{"compound": "N adatom on clean Ag(111)", "system": "at an adsorbate coverage of 0.87 per square nanometre", "method": "rev-vdW-DF2", "shortest bond from adsorbate N to surface Ag [Å]": 2.07}